At the RPBE + transition-state theory with r²SCAN vibrations level, RhSi (Pnma) (stoichiometric crystal) (remark: the same calculation in r2SCAN missed its lab check on diffusion in compounds; a lower path may exist) shows a local Arrhenius slope at 300 °C, as an activation energy, of the net-transport (not tracer) diffusivity of Rh in the b direction of 3.88 eV, a log10 of the mass-transport (non-tracer) diffusion coefficient of Rh along the b axis in cm²/s at 100 °C of -52.0, a log10 of the mass-transport (non-tracer) diffusion coefficient of Rh along the b axis in cm²/s at 300 °C of -33.7 and a log10 of the mass-transport (non-tracer) diffusion coefficient of Rh along the b axis in cm²/s at 400 °C of -28.6.